Simulation summary

Within DFT-PBEsol, BaRaCaWO₆ in No. 216 is found to have a lowest optical phonon at the zone centre (negative if imaginary) of -64.96 cm⁻¹, a mean electronic relative permittivity of 4.592, a long-wavelength refractive index (mean over directions) of 2.143 and a birefringence (extraordinary less ordinary index) of 0.000.